crystal	symmetry	method	result
rhombohedral Li<sub>3</sub>BaCd<sub>2</sub>P<sub>3</sub> (lithium barium cadmium phosphide)	R3m, rhombohedral	r²SCAN+rVV10	ΔH<sub>f</sub> -0.74 eV/atom
HgPb5Bi2	I4/mmm	r²SCAN+rVV10	formation energy with respect to competing phases 24 meV/atom; density of states at the Fermi energy 0.47 per eV per atom